Relaxed structures from a DFT study of Si on B's site at the B core of the 30° Shockley partial in BAs (F-43m)

They can include metastable forms and reference structures, such as a clean host or a free molecule. Learned potentials proposed many of the starting structures, and made any amorphous part.

The defect in the dipole's cell (As288B287Si, charge +1), relaxed in r2SCAN:
576
Lattice="18.0959 -16.6167 0.8433 17.1672 16.6167 -0.6945 0 0 13.5337" pbc="T T T"
As 10.554 7.945 -0.269
B 12.531 8.626 -0.169
B 24.257 8.639 -0.21
B 14.579 3.102 -0.057
As 14.529 5.173 -0.114
As 20.397 5.178 -0.092
B 16.484 5.863 -0.091
B 22.335 5.876 -0.136
As 16.467 7.934 -0.104
As 22.318 7.937 -0.146
B 18.422 8.623 -0.099
As 12.556 10.709 -0.148
As 18.429 10.694 -0.076
B 14.531 11.394 -0.085
B 20.38 11.382 -0.095
As 18.507 2.413 -0.02
B 20.442 3.11 -0.046
As 14.585 13.469 -0.016
As 20.407 13.453 -0.04
B 16.557 14.169 0.008
As 16.661 -0.353 0.087
B 12.8 0.332 0.077
B 18.59 0.341 0.066
B 22.64 -2.405 0.217
As 10.906 -0.387 0.152
B 10.94 -2.471 0.256
As 24.684 -5.88 0.374
B 9.052 -5.301 0.402
As 9.054 -3.282 0.398
As 26.485 -3.08 0.366
As 7.09 -5.935 0.5
B 26.655 -5.177 0.459
B 5.179 -2.474 0.609
As 5.229 -0.372 0.743
Si 28.675 -2.358 0.767
B 3.346 0.352 0.829
As 34.781 -0.353 0.974
B 32.865 0.357 1.022
As 3.548 2.435 1.008
B 5.553 3.11 1.083
As 28.872 -0.101 1.198
As 5.594 5.188 1.157
B 29.115 3.196 1.303
As 29.139 5.245 1.327
B 7.581 5.851 1.32
B 25.249 5.917 1.447
B 9.566 8.654 1.388
As 9.649 2.363 1.499
As 27.166 2.563 1.5
As 11.565 5.167 1.495
As 23.32 5.196 1.542
As 13.521 7.937 1.541
As 25.238 7.964 1.452
As 21.432 2.422 1.646
B 11.608 3.089 1.564
B 23.356 3.13 1.584
As 17.47 5.173 1.61
B 13.531 5.86 1.557
B 19.417 5.864 1.6
As 19.397 7.931 1.588
B 15.485 8.625 1.584
B 21.343 8.621 1.558
As 15.501 10.701 1.61
As 21.343 10.683 1.577
B 17.463 11.392 1.627
As 8.095 -0.564 1.747
As 25.391 -0.285 1.749
B 21.527 0.351 1.728
As 15.575 2.41 1.661
B 17.519 3.103 1.659
As 17.506 13.466 1.69
B 19.463 14.162 1.679
B 17.753 -13.471 1.846
As 13.747 -0.362 1.803
As 19.596 -0.349 1.76
B 9.905 0.312 1.81
B 15.677 0.34 1.77
As 15.795 -14.166 1.856
As 17.798 -11.399 1.908
B 19.761 -10.713 1.924
As 19.776 -8.638 1.949
B 15.866 -7.942 1.946
As 15.849 -5.875 1.934
B 17.795 -5.184 1.922
As 17.747 -3.114 1.872
B 13.838 -2.433 1.886
B 19.69 -2.42 1.869
B 13.916 -10.692 1.96
As 13.919 -8.631 1.978
B 21.74 -7.953 1.991
As 21.729 -5.874 1.973
B 11.945 -5.21 1.991
B 23.692 -5.176 2.036
As 11.913 -3.143 1.95
As 23.631 -3.094 1.973
B 25.574 -2.353 2.03
As 25.692 -8.667 2.139
B 10.022 -7.977 2.08
As 10.015 -5.929 2.087
B 8.07 -2.57 2.08
As 27.674 -5.861 2.21
B 6.119 -5.254 2.215
B 27.135 0.622 2.204
As 6.131 -3.202 2.252
B 29.678 -5.236 2.394
B 6.348 0.316 2.411
B 31.763 -2.432 2.549
As 2.388 -0.36 2.504
As 29.804 -3.172 2.601
B 0.471 0.352 2.553
As 31.917 -0.344 2.706
B 30.053 0.394 2.824
As 6.556 2.384 2.768
As 30.09 2.488 2.948
B 28.167 5.93 3.041
B 8.578 3.026 3.094
As 8.578 5.135 3.057
As 26.202 5.307 3.141
As 10.555 7.945 3.118
B 26.198 3.308 3.156
B 10.554 5.848 3.15
B 22.342 5.875 3.246
As 22.321 7.937 3.237
B 12.534 8.617 3.224
B 24.265 8.629 3.174
As 12.62 2.399 3.305
As 24.321 2.465 3.282
B 14.574 3.099 3.328
B 20.449 3.108 3.336
As 14.526 5.171 3.27
As 20.402 5.177 3.29
B 16.482 5.862 3.292
As 16.467 7.934 3.279
B 18.422 8.624 3.284
As 12.556 10.694 3.256
As 18.432 10.695 3.307
B 14.53 11.394 3.307
B 20.386 11.385 3.287
As 20.421 13.458 3.34
B 18.612 0.343 3.445
B 24.356 0.373 3.392
As 18.514 2.413 3.362
As 14.597 13.472 3.394
B 16.56 14.17 3.406
As 18.705 -14.174 3.527
As 16.679 -0.352 3.466
As 22.47 -0.334 3.459
B 12.741 0.331 3.481
B 14.859 -13.451 3.58
B 20.681 -13.477 3.55
As 14.885 -11.385 3.632
As 20.733 -11.404 3.617
B 16.834 -10.701 3.611
As 16.842 -8.632 3.634
B 18.796 -7.945 3.637
As 18.78 -5.874 3.624
B 14.868 -5.188 3.626
B 20.733 -5.185 3.645
As 14.825 -3.121 3.579
As 20.681 -3.113 3.59
B 10.926 -2.459 3.644
B 16.76 -2.423 3.552
B 22.621 -2.404 3.617
As 10.809 -0.394 3.556
B 22.71 -10.724 3.679
As 11.003 -8.644 3.747
As 22.731 -8.641 3.7
B 12.944 -7.947 3.682
As 12.93 -5.887 3.672
B 24.705 -7.954 3.795
As 24.708 -5.857 3.761
B 9.027 -5.237 3.792
As 9.015 -3.171 3.79
As 26.701 -3.036 3.795
As 7.089 -5.932 3.884
B 26.686 -5.142 3.852
B 5.208 -2.478 3.989
B 27.221 0.583 4.016
As 5.344 -0.391 4.1
B 28.737 -2.381 4.18
B 3.417 0.343 4.183
As 34.759 -0.353 4.386
As 28.984 -0.302 4.432
B 32.838 0.358 4.44
As 3.561 2.429 4.383
B 5.559 3.105 4.455
As 5.599 5.187 4.535
As 27.21 2.531 4.729
B 29.131 3.21 4.66
As 29.144 5.251 4.704
B 7.583 5.851 4.7
B 9.566 8.658 4.774
As 9.622 2.353 4.889
B 11.595 3.079 4.949
As 11.559 5.16 4.88
As 23.317 5.199 4.936
B 13.529 5.853 4.943
B 25.245 5.924 4.863
As 13.522 7.928 4.927
As 25.237 7.969 4.858
B 21.342 8.619 4.941
As 25.519 -0.274 5.013
As 15.579 2.41 5.041
As 21.427 2.423 5.039
B 17.521 3.103 5.04
B 23.35 3.133 4.977
As 17.472 5.172 4.992
B 19.417 5.863 4.981
As 19.397 7.93 4.97
B 15.487 8.621 4.967
As 15.504 10.697 4.994
As 21.341 10.679 4.962
B 17.467 11.39 5.01
B 15.687 0.34 5.139
B 21.509 0.352 5.137
As 17.518 13.464 5.073
B 19.473 14.162 5.059
B 17.751 -13.47 5.237
As 13.764 -0.361 5.167
As 19.585 -0.348 5.163
B 9.797 0.299 5.247
As 15.791 -14.166 5.251
As 17.797 -11.398 5.294
B 13.919 -10.689 5.341
B 19.76 -10.709 5.31
As 19.778 -8.634 5.333
B 15.866 -7.941 5.33
As 15.848 -5.875 5.319
B 17.793 -5.184 5.307
As 11.917 -3.144 5.326
As 17.745 -3.114 5.259
As 23.674 -3.08 5.34
B 13.84 -2.432 5.263
B 19.685 -2.42 5.258
As 13.921 -8.629 5.362
B 21.744 -7.947 5.375
As 21.737 -5.867 5.355
B 11.947 -5.21 5.369
B 23.703 -5.165 5.414
B 25.641 -2.34 5.378
As 25.694 -8.664 5.521
B 10.022 -7.978 5.454
As 10.017 -5.931 5.451
B 8.045 -2.563 5.547
As 27.675 -5.857 5.593
B 6.114 -5.259 5.603
As 6.118 -3.211 5.651
B 29.659 -5.192 5.768
As 29.7 -3.103 5.869
B 31.699 -2.428 5.925
As 8.035 -0.559 5.913
As 2.42 -0.361 5.865
B 6.235 0.335 5.852
B 0.504 0.353 5.919
As 31.811 -0.337 6.115
B 29.861 0.392 6.209
As 6.53 2.396 6.162
As 30.034 2.474 6.325
As 8.574 5.137 6.442
B 28.172 5.917 6.423
B 8.568 3.032 6.481
B 26.265 3.125 6.519
As 26.239 5.207 6.514
B 10.553 5.848 6.534
As 10.555 7.945 6.498
B 22.334 5.877 6.631
As 22.317 7.938 6.622
B 12.531 8.627 6.597
B 24.256 8.641 6.559
As 12.551 10.712 6.618
B 24.506 0.385 6.739
As 12.63 2.4 6.684
As 18.507 2.413 6.747
As 24.345 2.445 6.656
B 14.579 3.1 6.71
B 20.441 3.111 6.721
As 14.53 5.169 6.653
As 20.397 5.178 6.675
B 16.485 5.861 6.675
As 16.469 7.932 6.663
B 18.423 8.622 6.668
As 18.431 10.692 6.691
B 14.527 11.396 6.682
B 20.382 11.382 6.672
As 20.411 13.453 6.727
As 22.554 -0.335 6.818
B 12.799 0.331 6.843
B 18.589 0.342 6.833
As 14.582 13.473 6.751
B 16.556 14.169 6.776
As 18.717 -14.174 6.906
B 20.69 -13.478 6.929
B 16.752 -2.423 6.936
As 10.906 -0.387 6.919
As 16.66 -0.353 6.854
B 14.828 -13.465 6.966
As 14.873 -11.394 7.016
As 20.737 -11.405 6.997
B 16.827 -10.706 6.995
As 16.84 -8.635 7.017
B 18.796 -7.945 7.02
As 18.783 -5.873 7.006
B 14.863 -5.189 7.01
B 20.739 -5.182 7.026
As 14.818 -3.12 6.964
As 20.695 -3.108 6.967
B 10.94 -2.471 7.023
B 22.65 -2.405 6.986
B 22.713 -10.727 7.06
As 10.997 -8.645 7.132
As 22.732 -8.642 7.081
B 12.94 -7.95 7.066
As 12.924 -5.888 7.056
As 24.707 -5.855 7.142
B 24.706 -7.953 7.177
B 9.051 -5.301 7.17
B 26.68 -5.132 7.233
As 9.054 -3.281 7.165
As 26.685 -3.018 7.18
As 7.09 -5.934 7.268
B 5.181 -2.474 7.375
B 28.705 -2.37 7.539
As 5.23 -0.372 7.509
B 3.347 0.353 7.596
As 34.779 -0.353 7.74
B 32.863 0.357 7.788
As 3.549 2.435 7.775
B 5.553 3.111 7.85
As 28.854 -0.291 7.927
As 5.595 5.189 7.923
B 29.113 3.19 8.067
As 29.138 5.239 8.093
B 7.58 5.852 8.085
B 25.249 5.916 8.215
As 25.238 7.963 8.221
B 9.566 8.656 8.153
As 9.649 2.363 8.265
As 27.18 2.526 8.259
B 11.608 3.088 8.33
As 11.565 5.166 8.261
As 23.319 5.196 8.309
B 13.532 5.857 8.322
As 13.522 7.932 8.302
B 15.486 8.624 8.349
B 21.343 8.621 8.326
As 21.344 10.683 8.344
As 15.575 2.41 8.428
As 21.431 2.422 8.412
B 17.519 3.103 8.426
B 23.356 3.13 8.35
As 17.471 5.172 8.377
B 19.417 5.864 8.367
As 19.398 7.931 8.355
As 15.502 10.7 8.372
B 17.464 11.391 8.392
B 19.466 14.162 8.443
As 8.096 -0.564 8.514
As 19.595 -0.349 8.525
As 25.394 -0.291 8.516
B 15.677 0.34 8.537
B 21.526 0.351 8.492
As 17.513 13.466 8.451
As 15.796 -14.169 8.623
B 17.753 -13.471 8.613
As 17.746 -3.114 8.637
B 19.687 -2.42 8.631
As 13.747 -0.362 8.57
B 9.905 0.312 8.577
As 17.799 -11.4 8.674
B 13.914 -10.695 8.727
B 19.761 -10.712 8.691
As 13.918 -8.633 8.744
As 19.777 -8.637 8.716
B 15.864 -7.943 8.713
As 15.848 -5.876 8.7
As 21.733 -5.872 8.738
B 17.793 -5.184 8.688
As 11.913 -3.143 8.717
As 23.658 -3.094 8.725
B 13.837 -2.433 8.653
B 10.021 -7.976 8.847
B 21.742 -7.951 8.757
B 11.945 -5.209 8.758
B 23.695 -5.174 8.797
B 8.071 -2.569 8.847
B 25.611 -2.355 8.775
As 25.693 -8.664 8.903
As 10.015 -5.928 8.854
B 27.164 0.572 8.942
As 27.677 -5.861 8.967
B 6.119 -5.253 8.983
As 6.132 -3.201 9.019
B 29.664 -5.2 9.137
As 29.71 -3.116 9.191
B 6.349 0.316 9.179
B 31.718 -2.437 9.29
As 2.389 -0.36 9.27
B 0.471 0.352 9.318
As 31.908 -0.351 9.464
B 30.031 0.354 9.545
As 6.556 2.384 9.535
As 30.082 2.459 9.697
As 8.578 5.134 9.823
B 28.166 5.928 9.804
B 8.578 3.026 9.86
B 26.205 3.288 9.91
As 26.205 5.293 9.902
B 10.554 5.847 9.916
As 10.554 7.943 9.88
B 24.265 8.629 9.941
As 24.322 2.462 10.045
As 14.526 5.171 10.037
B 22.342 5.874 10.013
As 16.467 7.934 10.045
As 22.321 7.936 10.004
B 12.533 8.616 9.975
As 12.556 10.693 9.986
As 12.62 2.4 10.072
As 18.513 2.413 10.129
B 14.573 3.099 10.096
B 20.448 3.108 10.102
As 20.402 5.177 10.058
B 16.482 5.862 10.059
B 18.422 8.624 10.051
As 18.432 10.695 10.073
B 14.529 11.393 10.066
B 20.386 11.385 10.054
As 14.597 13.472 10.124
As 20.421 13.458 10.107
As 16.679 -0.352 10.233
As 22.467 -0.335 10.221
B 12.741 0.331 10.248
B 18.611 0.343 10.211
B 24.352 0.372 10.151
B 16.56 14.169 10.158
As 18.706 -14.174 10.292
B 14.851 -13.46 10.342
B 20.681 -13.477 10.317
As 14.825 -3.121 10.346
As 20.678 -3.114 10.347
B 16.759 -2.423 10.318
As 10.809 -0.394 10.324
As 14.881 -11.392 10.397
As 20.733 -11.404 10.383
B 16.831 -10.705 10.377
B 22.709 -10.725 10.445
As 16.84 -8.635 10.4
B 12.943 -7.948 10.448
B 18.794 -7.947 10.403
As 12.93 -5.888 10.438
As 18.779 -5.876 10.389
B 14.868 -5.189 10.392
B 20.731 -5.186 10.408
B 10.926 -2.459 10.411
B 22.618 -2.407 10.361
As 11.003 -8.646 10.513
As 22.73 -8.642 10.465
As 24.705 -5.861 10.522
As 26.69 -3.039 10.546
B 24.704 -7.957 10.56
B 9.027 -5.237 10.559
B 26.682 -5.145 10.608
As 9.015 -3.171 10.558
As 7.089 -5.932 10.651
B 5.208 -2.478 10.757
B 27.224 0.564 10.766
B 28.73 -2.39 10.856
As 5.344 -0.391 10.868
B 3.417 0.342 10.95
As 34.757 -0.354 11.147
As 3.561 2.428 11.149
As 28.984 -0.315 11.182
B 32.836 0.356 11.196
B 5.559 3.103 11.222
As 5.598 5.184 11.301
B 29.131 3.203 11.409
As 27.211 2.516 11.489
As 29.143 5.247 11.463
B 7.582 5.848 11.467
B 9.564 8.651 11.538
As 11.559 5.161 11.646
B 25.247 5.919 11.624
As 25.238 7.965 11.622
As 9.622 2.353 11.655
B 11.595 3.079 11.716
B 23.35 3.132 11.741
As 23.317 5.198 11.701
B 13.528 5.856 11.709
B 19.417 5.863 11.748
As 13.52 7.934 11.688
As 19.396 7.93 11.738
B 15.485 8.623 11.733
B 21.342 8.619 11.708
As 21.34 10.68 11.729
As 25.509 -0.276 11.771
As 15.578 2.41 11.808
As 21.427 2.422 11.805
B 17.521 3.103 11.808
As 17.471 5.173 11.759
As 15.503 10.698 11.756
B 17.465 11.39 11.775
As 17.512 13.464 11.833
B 19.469 14.162 11.824
As 13.765 -0.361 11.934
As 19.584 -0.349 11.929
B 15.688 0.34 11.906
B 21.508 0.35 11.902
As 15.79 -14.168 12.012
B 17.75 -13.471 12.002
As 17.745 -3.115 12.024
B 13.841 -2.433 12.03
B 19.686 -2.42 12.02
B 9.797 0.3 12.014
As 17.796 -11.399 12.059
B 13.918 -10.691 12.106
B 19.759 -10.711 12.076
As 13.92 -8.631 12.127
As 19.775 -8.637 12.099
B 21.74 -7.952 12.14
B 15.866 -7.942 12.097
As 15.848 -5.876 12.085
As 21.73 -5.873 12.119
B 11.947 -5.21 12.136
B 17.793 -5.184 12.073
As 11.917 -3.144 12.093
As 23.635 -3.09 12.086
B 25.578 -2.347 12.094
B 10.022 -7.979 12.219
As 10.017 -5.932 12.217
B 23.693 -5.175 12.174
As 25.691 -8.669 12.286
As 27.668 -5.867 12.347
B 8.044 -2.563 12.314
B 6.114 -5.259 12.37
As 6.117 -3.21 12.418
B 29.669 -5.242 12.509
As 29.781 -3.176 12.457
As 2.419 -0.361 12.631
B 6.234 0.334 12.619
B 31.737 -2.432 12.666
As 8.035 -0.56 12.679
B 0.501 0.351 12.683
As 31.818 -0.336 12.876
B 29.878 0.416 12.949
As 6.53 2.396 12.93
As 30.042 2.495 13.077
B 8.568 3.031 13.248
As 8.573 5.137 13.209
B 28.173 5.914 13.186
B 26.262 3.126 13.28
As 26.239 5.208 13.277
B 10.553 5.848 13.301
As 24.344 2.445 13.421
B 24.504 0.384 13.502
As 12.629 2.401 13.451
As 22.551 -0.336 13.584
As 18.715 -14.175 13.672
B 14.836 -13.459 13.728
B 20.688 -13.48 13.695
As 14.82 -3.121 13.731
As 20.689 -3.109 13.734
B 16.754 -2.424 13.703
As 14.875 -11.39 13.781
As 20.735 -11.408 13.764
B 16.829 -10.705 13.761
B 22.71 -10.733 13.827
As 22.725 -8.65 13.848
As 16.841 -8.634 13.784
B 12.941 -7.951 13.832
B 18.796 -7.946 13.787
As 12.924 -5.888 13.823
As 18.782 -5.873 13.773
B 14.864 -5.189 13.777
B 20.737 -5.183 13.793
As 10.997 -8.647 13.897
B 24.696 -7.97 13.944
